Relaxed structures from a DFT study of an adlayer of atomic Ni on Al-terminated Ni2Al3(10-11)

They can include metastable forms and reference structures, such as a clean host or a free molecule. Learned potentials proposed many of the starting structures, and made any amorphous part.

A slab (Al60Ni31), relaxed in rev-vdW-DF2 with the first 50 atoms held:
91
Lattice="11.7163 0 0 -5.5533 10.3166 0 0 0 25" pbc="T T F"
Al 5.361 1.13 6
Al 1.908 3.193 6
Al -1.546 5.256 6
Al 6.716 7.32 6
Al 3.262 9.383 6
Al 2.685 0.572 6.107
Al 8.154 1.882 6.054
Al -0.769 2.635 6.107
Al 4.7 3.946 6.054
Al 7.493 4.698 6.107
Al 1.246 6.009 6.054
Al 4.039 6.762 6.107
Al -2.208 8.072 6.054
Al 0.585 8.825 6.107
Al 6.055 10.136 6.054
Ni 9.837 0.777 7.418
Ni 6.383 2.841 7.418
Ni 2.929 4.904 7.418
Ni -0.524 6.967 7.418
Ni -3.978 9.031 7.418
Ni 7.162 0.221 7.528
Ni 3.708 2.284 7.528
Ni 0.254 4.348 7.528
Ni -3.2 6.411 7.528
Ni 5.063 8.474 7.528
Al 2.598 0.427 8.839
Al -0.856 2.49 8.839
Al 7.407 4.553 8.839
Al 3.953 6.617 8.839
Al 0.499 8.68 8.839
Al 5.391 1.179 8.892
Al 8.184 1.932 8.946
Al 1.937 3.243 8.892
Al 4.73 3.995 8.946
Al -1.517 5.306 8.892
Al 1.276 6.059 8.946
Al 6.746 7.369 8.892
Al -2.178 8.122 8.946
Al 3.292 9.433 8.892
Al 6.085 10.185 8.946
Ni 7.074 0.074 10.257
Ni 3.62 2.138 10.257
Ni 0.166 4.201 10.257
Ni -3.287 6.264 10.257
Ni 4.975 8.328 10.257
Ni 0.945 1.582 10.366
Ni 9.207 3.645 10.366
Ni 5.753 5.708 10.366
Ni 2.299 7.771 10.366
Ni -1.155 9.835 10.366
Al 8.104 1.795 11.635
Al 4.65 3.862 11.635
Al -2.256 7.988 11.635
Al 6.002 10.049 11.636
Al 2.609 0.442 11.705
Al 7.415 4.57 11.705
Al 1.186 5.909 11.675
Al 3.969 6.639 11.707
Al 0.51 8.704 11.707
Al 5.413 1.22 11.768
Al -0.825 2.542 11.753
Al 1.966 3.274 11.787
Al -1.503 5.346 11.788
Al 6.771 7.407 11.768
Al 3.313 9.469 11.761
Ni 0.828 1.391 13.175
Ni 9.094 3.45 13.176
Ni 2.977 4.999 13.238
Ni 5.647 5.516 13.2
Ni -0.462 7.055 13.24
Ni 2.196 7.598 13.175
Ni -1.274 9.649 13.201
Ni 9.875 0.84 13.253
Ni 6.423 2.927 13.266
Ni -3.922 9.106 13.265
Al 7.983 1.613 14.415
Al 4.499 3.666 14.406
Al 7.564 4.764 14.45
Al -2.361 7.76 14.404
Al 5.901 9.861 14.418
Al 2.707 0.663 14.452
Al 5.337 1.112 14.469
Al 1.822 3.215 14.508
Al -1.485 5.19 14.508
Al 4.076 6.813 14.471
Al 6.708 7.293 14.469
Al 0.616 8.885 14.468
Al 3.248 9.355 14.466
Al -0.817 2.554 14.592
Al 1.168 5.877 14.561
Ni 0.175 4.213 15.881

A slab (Al60Ni31), relaxed in rev-vdW-DF2 with the first 50 atoms held:
91
Lattice="11.7163 0 0 -5.5533 10.3166 0 0 0 25" pbc="T T F"
Al 5.361 1.13 6
Al 1.908 3.193 6
Al -1.546 5.256 6
Al 6.716 7.32 6
Al 3.262 9.383 6
Al 2.685 0.572 6.107
Al 8.154 1.882 6.054
Al -0.769 2.635 6.107
Al 4.7 3.946 6.054
Al 7.493 4.698 6.107
Al 1.246 6.009 6.054
Al 4.039 6.762 6.107
Al -2.208 8.072 6.054
Al 0.585 8.825 6.107
Al 6.055 10.136 6.054
Ni 9.837 0.777 7.418
Ni 6.383 2.841 7.418
Ni 2.929 4.904 7.418
Ni -0.524 6.967 7.418
Ni -3.978 9.031 7.418
Ni 7.162 0.221 7.528
Ni 3.708 2.284 7.528
Ni 0.254 4.348 7.528
Ni -3.2 6.411 7.528
Ni 5.063 8.474 7.528
Al 2.598 0.427 8.839
Al -0.856 2.49 8.839
Al 7.407 4.553 8.839
Al 3.953 6.617 8.839
Al 0.499 8.68 8.839
Al 5.391 1.179 8.892
Al 8.184 1.932 8.946
Al 1.937 3.243 8.892
Al 4.73 3.995 8.946
Al -1.517 5.306 8.892
Al 1.276 6.059 8.946
Al 6.746 7.369 8.892
Al -2.178 8.122 8.946
Al 3.292 9.433 8.892
Al 6.085 10.185 8.946
Ni 7.074 0.074 10.257
Ni 3.62 2.138 10.257
Ni 0.166 4.201 10.257
Ni -3.287 6.264 10.257
Ni 4.975 8.328 10.257
Ni 0.945 1.582 10.366
Ni 9.207 3.645 10.366
Ni 5.753 5.708 10.366
Ni 2.299 7.771 10.366
Ni -1.155 9.835 10.366
Al 8.118 1.797 11.638
Al 1.189 5.937 11.638
Al 5.436 1.22 11.749
Al -0.852 2.496 11.697
Al 1.952 3.301 11.749
Al 4.648 3.859 11.654
Al 7.425 4.577 11.717
Al 3.965 6.644 11.717
Al -2.275 7.977 11.684
Al 0.502 8.686 11.697
Al 6.003 10.031 11.684
Al 2.639 0.494 11.765
Al -1.487 5.344 11.772
Al 6.767 7.405 11.771
Al 3.311 9.477 11.772
Ni -3.928 9.114 13.149
Ni 0.854 1.424 13.151
Ni 9.091 3.445 13.202
Ni 5.652 5.538 13.191
Ni 2.178 7.575 13.202
Ni -1.25 9.68 13.151
Ni 9.913 0.855 13.29
Ni 6.436 2.916 13.256
Ni 2.971 4.986 13.256
Ni -0.492 7.071 13.29
Al 5.236 1.168 14.436
Al 7.948 1.525 14.393
Al -0.678 2.777 14.419
Al 2.001 3.1 14.436
Al 1.029 5.658 14.393
Al 0.667 8.972 14.419
Al 4.586 3.755 14.453
Al 7.499 4.72 14.489
Al -1.65 5.303 14.467
Al 4.055 6.777 14.489
Al 6.711 7.311 14.485
Al 3.352 9.314 14.467
Al -2.27 7.976 14.608
Al 6 10.035 14.607
Al 2.625 0.472 14.692
Ni -4.005 8.986 15.801

A slab (Al60Ni31), relaxed in rev-vdW-DF2 with the first 50 atoms held:
91
Lattice="11.7163 0 0 -5.5533 10.3166 0 0 0 25" pbc="T T F"
Al 5.361 1.13 6
Al 1.908 3.193 6
Al -1.546 5.256 6
Al 6.716 7.32 6
Al 3.262 9.383 6
Al 2.685 0.572 6.107
Al 8.154 1.882 6.054
Al -0.769 2.635 6.107
Al 4.7 3.946 6.054
Al 7.493 4.698 6.107
Al 1.246 6.009 6.054
Al 4.039 6.762 6.107
Al -2.208 8.072 6.054
Al 0.585 8.825 6.107
Al 6.055 10.136 6.054
Ni 9.837 0.777 7.418
Ni 6.383 2.841 7.418
Ni 2.929 4.904 7.418
Ni -0.524 6.967 7.418
Ni -3.978 9.031 7.418
Ni 7.162 0.221 7.528
Ni 3.708 2.284 7.528
Ni 0.254 4.348 7.528
Ni -3.2 6.411 7.528
Ni 5.063 8.474 7.528
Al 2.598 0.427 8.839
Al -0.856 2.49 8.839
Al 7.407 4.553 8.839
Al 3.953 6.617 8.839
Al 0.499 8.68 8.839
Al 5.391 1.179 8.892
Al 8.184 1.932 8.946
Al 1.937 3.243 8.892
Al 4.73 3.995 8.946
Al -1.517 5.306 8.892
Al 1.276 6.059 8.946
Al 6.746 7.369 8.892
Al -2.178 8.122 8.946
Al 3.292 9.433 8.892
Al 6.085 10.185 8.946
Ni 7.074 0.074 10.257
Ni 3.62 2.138 10.257
Ni 0.166 4.201 10.257
Ni -3.287 6.264 10.257
Ni 4.975 8.328 10.257
Ni 0.945 1.582 10.366
Ni 9.207 3.645 10.366
Ni 5.753 5.708 10.366
Ni 2.299 7.771 10.366
Ni -1.155 9.835 10.366
Al 4.647 3.883 11.637
Al -2.235 7.995 11.637
Al 2.614 0.432 11.704
Al 8.103 1.799 11.65
Al -0.831 2.532 11.735
Al 7.404 4.571 11.704
Al 1.178 5.896 11.691
Al 6.007 10.051 11.65
Al 5.406 1.236 11.77
Al 1.973 3.273 11.754
Al -1.509 5.353 11.756
Al 4.002 6.665 11.762
Al 6.791 7.41 11.767
Al 0.519 8.745 11.76
Al 3.317 9.476 11.761
Ni 2.203 7.61 13.04
Ni 0.843 1.41 13.186
Ni 9.105 3.474 13.186
Ni 2.949 4.984 13.231
Ni -0.464 7.024 13.227
Ni 9.88 0.849 13.263
Ni 6.435 2.948 13.271
Ni 5.622 5.518 13.26
Ni -3.909 9.126 13.27
Ni -1.26 9.63 13.262
Al 2.771 0.753 14.422
Al 8.023 1.667 14.443
Al 1.743 3.3 14.435
Al 4.452 3.58 14.377
Al 7.611 4.859 14.422
Al -1.376 5.163 14.435
Al -2.412 7.68 14.376
Al 5.927 9.919 14.444
Al 5.445 1.056 14.465
Al -0.794 2.593 14.533
Al 6.611 7.359 14.464
Al 3.247 9.358 14.456
Al 3.977 6.716 14.624
Al 0.574 8.748 14.625
Al 1.242 6.005 14.68
Ni 2.294 7.764 15.891

A slab (Al60Ni35), relaxed in rev-vdW-DF2 with the first 50 atoms held:
95
Lattice="11.7163 0 0 -5.5533 10.3166 0 0 0 25" pbc="T T F"
Al 5.361 1.13 6
Al 1.908 3.193 6
Al -1.546 5.256 6
Al 6.716 7.32 6
Al 3.262 9.383 6
Al 2.685 0.572 6.107
Al 8.154 1.882 6.054
Al -0.769 2.635 6.107
Al 4.7 3.946 6.054
Al 7.493 4.698 6.107
Al 1.246 6.009 6.054
Al 4.039 6.762 6.107
Al -2.208 8.072 6.054
Al 0.585 8.825 6.107
Al 6.055 10.136 6.054
Ni 9.837 0.777 7.418
Ni 6.383 2.841 7.418
Ni 2.929 4.904 7.418
Ni -0.524 6.967 7.418
Ni -3.978 9.031 7.418
Ni 7.162 0.221 7.528
Ni 3.708 2.284 7.528
Ni 0.254 4.348 7.528
Ni -3.2 6.411 7.528
Ni 5.063 8.474 7.528
Al 2.598 0.427 8.839
Al -0.856 2.49 8.839
Al 7.407 4.553 8.839
Al 3.953 6.617 8.839
Al 0.499 8.68 8.839
Al 5.391 1.179 8.892
Al 8.184 1.932 8.946
Al 1.937 3.243 8.892
Al 4.73 3.995 8.946
Al -1.517 5.306 8.892
Al 1.276 6.059 8.946
Al 6.746 7.369 8.892
Al -2.178 8.122 8.946
Al 3.292 9.433 8.892
Al 6.085 10.185 8.946
Ni 7.074 0.074 10.257
Ni 3.62 2.138 10.257
Ni 0.166 4.201 10.257
Ni -3.287 6.264 10.257
Ni 4.975 8.328 10.257
Ni 0.945 1.582 10.366
Ni 9.207 3.645 10.366
Ni 5.753 5.708 10.366
Ni 2.299 7.771 10.366
Ni -1.155 9.835 10.366
Al 4.662 3.869 11.626
Al -2.257 8.002 11.626
Al 2.608 0.428 11.679
Al 8.089 1.791 11.696
Al 7.403 4.563 11.679
Al 1.172 5.884 11.704
Al 3.333 9.502 11.699
Al 6.005 10.035 11.696
Al 5.395 1.225 11.81
Al -0.801 2.581 11.774
Al 1.995 3.267 11.759
Al -1.523 5.368 11.759
Al 3.996 6.673 11.761
Al 6.784 7.394 11.81
Al 0.528 8.745 11.761
Ni 9.912 0.902 13.135
Ni 0.871 1.427 13.139
Ni 9.106 3.507 13.139
Ni 2.18 7.572 13.07
Ni 6.457 2.948 13.245
Ni 2.982 4.97 13.2
Ni 5.639 5.525 13.185
Ni -0.491 7.045 13.2
Ni -3.919 9.146 13.245
Ni -1.262 9.647 13.185
Al 3.26 9.379 14.286
Al 2.806 0.739 14.393
Al 1.768 3.279 14.449
Al 4.498 3.58 14.373
Al 7.583 4.884 14.393
Al -1.405 5.174 14.449
Al -2.434 7.721 14.372
Al 5.533 1.033 14.546
Al 6.549 7.425 14.546
Al 8.102 1.893 14.675
Al -0.858 2.486 14.732
Al 1.242 6.002 14.721
Al 3.995 6.598 14.67
Al 0.462 8.709 14.67
Al 6.089 10.095 14.675
Ni 9.743 0.62 15.792
Ni 2.347 7.851 15.806
Ni 4.8 8.486 15.834
Ni 1.743 10.312 15.834
Ni 0.191 4.242 15.915

A slab (Al60Ni35), relaxed in rev-vdW-DF2 with the first 50 atoms held:
95
Lattice="11.7163 0 0 -5.5533 10.3166 0 0 0 25" pbc="T T F"
Al 5.361 1.13 6
Al 1.908 3.193 6
Al -1.546 5.256 6
Al 6.716 7.32 6
Al 3.262 9.383 6
Al 2.685 0.572 6.107
Al 8.154 1.882 6.054
Al -0.769 2.635 6.107
Al 4.7 3.946 6.054
Al 7.493 4.698 6.107
Al 1.246 6.009 6.054
Al 4.039 6.762 6.107
Al -2.208 8.072 6.054
Al 0.585 8.825 6.107
Al 6.055 10.136 6.054
Ni 9.837 0.777 7.418
Ni 6.383 2.841 7.418
Ni 2.929 4.904 7.418
Ni -0.524 6.967 7.418
Ni -3.978 9.031 7.418
Ni 7.162 0.221 7.528
Ni 3.708 2.284 7.528
Ni 0.254 4.348 7.528
Ni -3.2 6.411 7.528
Ni 5.063 8.474 7.528
Al 2.598 0.427 8.839
Al -0.856 2.49 8.839
Al 7.407 4.553 8.839
Al 3.953 6.617 8.839
Al 0.499 8.68 8.839
Al 5.391 1.179 8.892
Al 8.184 1.932 8.946
Al 1.937 3.243 8.892
Al 4.73 3.995 8.946
Al -1.517 5.306 8.892
Al 1.276 6.059 8.946
Al 6.746 7.369 8.892
Al -2.178 8.122 8.946
Al 3.292 9.433 8.892
Al 6.085 10.185 8.946
Ni 7.074 0.074 10.257
Ni 3.62 2.138 10.257
Ni 0.166 4.201 10.257
Ni -3.287 6.264 10.257
Ni 4.975 8.328 10.257
Ni 0.945 1.582 10.366
Ni 9.207 3.645 10.366
Ni 5.753 5.708 10.366
Ni 2.299 7.771 10.366
Ni -1.155 9.835 10.366
Al 4.66 3.858 11.639
Al -2.263 8 11.618
Al 2.616 0.443 11.7
Al 8.094 1.791 11.688
Al 7.409 4.567 11.673
Al -1.52 5.369 11.744
Al 1.175 5.886 11.694
Al 3.331 9.5 11.7
Al 6.001 10.039 11.689
Al -0.808 2.572 11.761
Al 1.985 3.264 11.781
Al 3.991 6.67 11.753
Al 6.778 7.396 11.803
Al 0.524 8.732 11.752
Al 5.398 1.211 11.851
Ni 9.903 0.902 13.126
Ni 0.862 1.427 13.133
Ni 9.12 3.508 13.145
Ni 2.182 7.585 13.059
Ni 6.481 2.957 13.228
Ni 2.972 4.974 13.203
Ni 5.647 5.545 13.165
Ni -0.486 7.024 13.216
Ni -3.937 9.125 13.232
Ni -1.264 9.622 13.165
Al 3.24 9.399 14.285
Al 4.605 3.72 14.423
Al 7.607 4.911 14.381
Al -1.348 5.135 14.416
Al -2.454 7.679 14.353
Al 2.732 0.579 14.451
Al 1.86 3.213 14.508
Al 5.456 1.075 14.636
Al 6.535 7.43 14.555
Al 8.087 1.892 14.667
Al -0.82 2.495 14.698
Al 1.249 5.974 14.668
Al 3.987 6.623 14.65
Al 0.452 8.735 14.652
Al 6.064 10.093 14.659
Ni 7.281 0.004 15.85
Ni 9.739 0.646 15.774
Ni 2.319 7.848 15.771
Ni 4.777 8.497 15.832
Ni 3.625 2.178 15.851

A slab (Al60Ni35), relaxed in rev-vdW-DF2 with the first 50 atoms held:
95
Lattice="11.7163 0 0 -5.5533 10.3166 0 0 0 25" pbc="T T F"
Al 5.361 1.13 6
Al 1.908 3.193 6
Al -1.546 5.256 6
Al 6.716 7.32 6
Al 3.262 9.383 6
Al 2.685 0.572 6.107
Al 8.154 1.882 6.054
Al -0.769 2.635 6.107
Al 4.7 3.946 6.054
Al 7.493 4.698 6.107
Al 1.246 6.009 6.054
Al 4.039 6.762 6.107
Al -2.208 8.072 6.054
Al 0.585 8.825 6.107
Al 6.055 10.136 6.054
Ni 9.837 0.777 7.418
Ni 6.383 2.841 7.418
Ni 2.929 4.904 7.418
Ni -0.524 6.967 7.418
Ni -3.978 9.031 7.418
Ni 7.162 0.221 7.528
Ni 3.708 2.284 7.528
Ni 0.254 4.348 7.528
Ni -3.2 6.411 7.528
Ni 5.063 8.474 7.528
Al 2.598 0.427 8.839
Al -0.856 2.49 8.839
Al 7.407 4.553 8.839
Al 3.953 6.617 8.839
Al 0.499 8.68 8.839
Al 5.391 1.179 8.892
Al 8.184 1.932 8.946
Al 1.937 3.243 8.892
Al 4.73 3.995 8.946
Al -1.517 5.306 8.892
Al 1.276 6.059 8.946
Al 6.746 7.369 8.892
Al -2.178 8.122 8.946
Al 3.292 9.433 8.892
Al 6.085 10.185 8.946
Ni 7.074 0.074 10.257
Ni 3.62 2.138 10.257
Ni 0.166 4.201 10.257
Ni -3.287 6.264 10.257
Ni 4.975 8.328 10.257
Ni 0.945 1.582 10.366
Ni 9.207 3.645 10.366
Ni 5.753 5.708 10.366
Ni 2.299 7.771 10.366
Ni -1.155 9.835 10.366
Al 4.653 3.865 11.623
Al 2.599 0.422 11.671
Al 8.09 1.777 11.69
Al 7.407 4.565 11.683
Al 1.178 5.896 11.679
Al 3.98 6.651 11.722
Al -2.266 7.982 11.669
Al 3.336 9.484 11.747
Al 6.007 10.032 11.688
Al 5.395 1.23 11.789
Al -0.809 2.569 11.774
Al 1.987 3.269 11.78
Al -1.507 5.368 11.752
Al 6.773 7.398 11.812
Al 0.534 8.751 11.763
Ni 0.868 1.427 13.119
Ni 9.091 3.493 13.122
Ni 5.633 5.516 13.147
Ni 2.192 7.586 13.088
Ni -1.252 9.679 13.129
Ni 9.906 0.886 13.157
Ni 6.441 2.93 13.237
Ni 2.984 4.984 13.235
Ni -0.479 7.063 13.155
Ni -3.897 9.126 13.265
Al 2.801 0.741 14.38
Al 4.49 3.578 14.374
Al 7.496 4.795 14.432
Al -1.537 5.165 14.431
Al 3.192 9.317 14.406
Al 5.516 1.023 14.507
Al 1.751 3.258 14.5
Al 4.042 6.726 14.542
Al 6.644 7.373 14.546
Al 8.113 1.875 14.638
Al 1.259 5.957 14.607
Al -2.309 7.921 14.568
Al 6.076 10.089 14.613
Al 0.492 8.701 14.718
Al -0.844 2.488 14.758
Ni 9.736 0.593 15.806
Ni -0.584 6.806 15.778
Ni 4.902 8.488 15.827
Ni 7.255 0.074 15.867
Ni 0.124 4.354 15.883

A slab (Al60Ni35), relaxed in rev-vdW-DF2 with the first 50 atoms held:
95
Lattice="11.7163 0 0 -5.5533 10.3166 0 0 0 25" pbc="T T F"
Al 5.361 1.13 6
Al 1.908 3.193 6
Al -1.546 5.256 6
Al 6.716 7.32 6
Al 3.262 9.383 6
Al 2.685 0.572 6.107
Al 8.154 1.882 6.054
Al -0.769 2.635 6.107
Al 4.7 3.946 6.054
Al 7.493 4.698 6.107
Al 1.246 6.009 6.054
Al 4.039 6.762 6.107
Al -2.208 8.072 6.054
Al 0.585 8.825 6.107
Al 6.055 10.136 6.054
Ni 9.837 0.777 7.418
Ni 6.383 2.841 7.418
Ni 2.929 4.904 7.418
Ni -0.524 6.967 7.418
Ni -3.978 9.031 7.418
Ni 7.162 0.221 7.528
Ni 3.708 2.284 7.528
Ni 0.254 4.348 7.528
Ni -3.2 6.411 7.528
Ni 5.063 8.474 7.528
Al 2.598 0.427 8.839
Al -0.856 2.49 8.839
Al 7.407 4.553 8.839
Al 3.953 6.617 8.839
Al 0.499 8.68 8.839
Al 5.391 1.179 8.892
Al 8.184 1.932 8.946
Al 1.937 3.243 8.892
Al 4.73 3.995 8.946
Al -1.517 5.306 8.892
Al 1.276 6.059 8.946
Al 6.746 7.369 8.892
Al -2.178 8.122 8.946
Al 3.292 9.433 8.892
Al 6.085 10.185 8.946
Ni 7.074 0.074 10.257
Ni 3.62 2.138 10.257
Ni 0.166 4.201 10.257
Ni -3.287 6.264 10.257
Ni 4.975 8.328 10.257
Ni 0.945 1.582 10.366
Ni 9.207 3.645 10.366
Ni 5.753 5.708 10.366
Ni 2.299 7.771 10.366
Ni -1.155 9.835 10.366
Al 4.656 3.856 11.621
Al -2.272 7.989 11.643
Al 2.607 0.438 11.673
Al 8.093 1.776 11.679
Al 7.415 4.574 11.697
Al 1.182 5.903 11.652
Al 3.977 6.651 11.726
Al 0.526 8.729 11.729
Al 5.996 10.032 11.679
Al 5.4 1.217 11.799
Al -0.813 2.56 11.76
Al 1.979 3.275 11.776
Al -1.512 5.354 11.798
Al 6.765 7.39 11.842
Al 3.322 9.476 11.75
Ni 9.901 0.868 13.139
Ni 0.863 1.429 13.12
Ni 9.102 3.49 13.107
Ni 5.631 5.512 13.137
Ni 2.183 7.562 13.117
Ni -1.253 9.665 13.137
Ni 6.439 2.917 13.227
Ni 2.98 4.98 13.23
Ni -0.481 7.069 13.207
Ni -3.922 9.152 13.222
Al 2.781 0.701 14.398
Al 4.511 3.605 14.376
Al 3.237 9.3 14.408
Al 5.488 1.043 14.537
Al 1.787 3.226 14.489
Al 7.469 4.719 14.46
Al -1.564 5.221 14.536
Al 1.133 5.863 14.499
Al -2.338 7.904 14.454
Al 8.118 1.855 14.61
Al 4.04 6.703 14.559
Al 6.657 7.349 14.609
Al 0.56 8.768 14.571
Al 6.077 10.082 14.617
Al -0.877 2.494 14.7
Ni 7.265 0.066 15.838
Ni 9.746 0.596 15.801
Ni 4.913 8.475 15.848
Ni 0.14 4.247 15.875
Ni -3.269 6.29 15.859

A slab (Al60Ni38), relaxed in rev-vdW-DF2 with the first 50 atoms held:
98
Lattice="11.7163 0 0 -5.5533 10.3166 0 0 0 25" pbc="T T F"
Al 5.361 1.13 6
Al 1.908 3.193 6
Al -1.546 5.256 6
Al 6.716 7.32 6
Al 3.262 9.383 6
Al 2.685 0.572 6.107
Al 8.154 1.882 6.054
Al -0.769 2.635 6.107
Al 4.7 3.946 6.054
Al 7.493 4.698 6.107
Al 1.246 6.009 6.054
Al 4.039 6.762 6.107
Al -2.208 8.072 6.054
Al 0.585 8.825 6.107
Al 6.055 10.136 6.054
Ni 9.837 0.777 7.418
Ni 6.383 2.841 7.418
Ni 2.929 4.904 7.418
Ni -0.524 6.967 7.418
Ni -3.978 9.031 7.418
Ni 7.162 0.221 7.528
Ni 3.708 2.284 7.528
Ni 0.254 4.348 7.528
Ni -3.2 6.411 7.528
Ni 5.063 8.474 7.528
Al 2.598 0.427 8.839
Al -0.856 2.49 8.839
Al 7.407 4.553 8.839
Al 3.953 6.617 8.839
Al 0.499 8.68 8.839
Al 5.391 1.179 8.892
Al 8.184 1.932 8.946
Al 1.937 3.243 8.892
Al 4.73 3.995 8.946
Al -1.517 5.306 8.892
Al 1.276 6.059 8.946
Al 6.746 7.369 8.892
Al -2.178 8.122 8.946
Al 3.292 9.433 8.892
Al 6.085 10.185 8.946
Ni 7.074 0.074 10.257
Ni 3.62 2.138 10.257
Ni 0.166 4.201 10.257
Ni -3.287 6.264 10.257
Ni 4.975 8.328 10.257
Ni 0.945 1.582 10.366
Ni 9.207 3.645 10.366
Ni 5.753 5.708 10.366
Ni 2.299 7.771 10.366
Ni -1.155 9.835 10.366
Al 1.183 5.902 11.64
Al 2.615 0.458 11.707
Al 8.082 1.793 11.659
Al -0.832 2.53 11.733
Al 4.648 3.844 11.656
Al 7.426 4.583 11.707
Al 3.997 6.672 11.726
Al -2.272 7.978 11.656
Al 0.527 8.745 11.726
Al 6.01 10.03 11.659
Al 5.4 1.22 11.841
Al 1.96 3.262 11.778
Al -1.51 5.335 11.778
Al 6.777 7.397 11.841
Al 3.325 9.489 11.769
Ni 2.211 7.624 13.029
Ni 0.83 1.382 13.145
Ni 9.086 3.449 13.145
Ni 2.988 4.973 13.102
Ni 5.665 5.552 13.103
Ni -0.491 7.052 13.102
Ni -1.25 9.684 13.103
Ni 9.897 0.877 13.229
Ni 6.434 2.953 13.228
Ni -3.903 9.129 13.228
Al 1.201 5.934 14.438
Al 2.714 0.578 14.512
Al 8.014 1.692 14.512
Al 1.839 3.164 14.487
Al 4.649 3.868 14.548
Al 7.484 4.727 14.512
Al -1.54 5.183 14.488
Al -2.251 7.99 14.548
Al 3.246 9.356 14.466
Al 5.954 9.922 14.512
Al -0.786 2.606 14.577
Al 4.02 6.616 14.586
Al 0.467 8.739 14.586
Al 5.35 1.134 14.655
Al 6.725 7.312 14.654
Ni 0.253 4.347 15.846
Ni 2.822 4.886 15.803
Ni -0.489 6.865 15.803
Ni 2.209 7.62 15.81
Ni 3.555 2.322 15.861
Ni -3.094 6.295 15.861
Ni 4.837 8.341 15.874
Ni 1.598 10.275 15.874

A slab (Al60Ni38), relaxed in rev-vdW-DF2 with the first 50 atoms held:
98
Lattice="11.7163 0 0 -5.5533 10.3166 0 0 0 25" pbc="T T F"
Al 5.361 1.13 6
Al 1.908 3.193 6
Al -1.546 5.256 6
Al 6.716 7.32 6
Al 3.262 9.383 6
Al 2.685 0.572 6.107
Al 8.154 1.882 6.054
Al -0.769 2.635 6.107
Al 4.7 3.946 6.054
Al 7.493 4.698 6.107
Al 1.246 6.009 6.054
Al 4.039 6.762 6.107
Al -2.208 8.072 6.054
Al 0.585 8.825 6.107
Al 6.055 10.136 6.054
Ni 9.837 0.777 7.418
Ni 6.383 2.841 7.418
Ni 2.929 4.904 7.418
Ni -0.524 6.967 7.418
Ni -3.978 9.031 7.418
Ni 7.162 0.221 7.528
Ni 3.708 2.284 7.528
Ni 0.254 4.348 7.528
Ni -3.2 6.411 7.528
Ni 5.063 8.474 7.528
Al 2.598 0.427 8.839
Al -0.856 2.49 8.839
Al 7.407 4.553 8.839
Al 3.953 6.617 8.839
Al 0.499 8.68 8.839
Al 5.391 1.179 8.892
Al 8.184 1.932 8.946
Al 1.937 3.243 8.892
Al 4.73 3.995 8.946
Al -1.517 5.306 8.892
Al 1.276 6.059 8.946
Al 6.746 7.369 8.892
Al -2.178 8.122 8.946
Al 3.292 9.433 8.892
Al 6.085 10.185 8.946
Ni 7.074 0.074 10.257
Ni 3.62 2.138 10.257
Ni 0.166 4.201 10.257
Ni -3.287 6.264 10.257
Ni 4.975 8.328 10.257
Ni 0.945 1.582 10.366
Ni 9.207 3.645 10.366
Ni 5.753 5.708 10.366
Ni 2.299 7.771 10.366
Ni -1.155 9.835 10.366
Al 4.655 3.859 11.627
Al 2.605 0.438 11.679
Al 8.09 1.782 11.678
Al 7.416 4.588 11.702
Al 1.181 5.884 11.671
Al 3.989 6.665 11.728
Al -2.275 7.979 11.661
Al 0.53 8.741 11.734
Al 3.336 9.493 11.712
Al 6.008 10.029 11.675
Al 5.397 1.23 11.824
Al -0.814 2.56 11.758
Al 1.976 3.251 11.809
Al -1.507 5.357 11.761
Al 6.764 7.386 11.862
Ni 2.19 7.59 13.043
Ni 9.906 0.884 13.148
Ni 0.851 1.412 13.117
Ni 9.097 3.482 13.112
Ni 5.635 5.537 13.141
Ni -0.467 7.052 13.129
Ni -1.248 9.689 13.096
Ni 6.459 2.943 13.215
Ni 2.987 4.972 13.165
Ni -3.919 9.127 13.228
Al 3.209 9.363 14.32
Al 2.724 0.61 14.425
Al 4.577 3.727 14.415
Al -1.523 5.175 14.447
Al 7.479 4.759 14.493
Al -2.273 7.985 14.529
Al 5.444 1.097 14.62
Al 8.083 1.857 14.627
Al 1.834 3.208 14.572
Al 1.291 5.915 14.593
Al 4.011 6.656 14.6
Al 0.429 8.766 14.641
Al 6.051 10.021 14.611
Al -0.82 2.499 14.709
Al 6.679 7.342 14.702
Ni 9.745 0.618 15.765
Ni -0.509 6.852 15.8
Ni 2.223 7.772 15.795
Ni 7.264 0.015 15.861
Ni 3.631 2.176 15.863
Ni 0.143 4.332 15.89
Ni -3.076 6.288 15.851
Ni 4.759 8.47 15.855
